DFT results

Task: estimate the DFT-PBEsol result for Pb2Mg2SeSTe2 (space group Pm).
Answer: formation enthalpy -0.74 eV/atom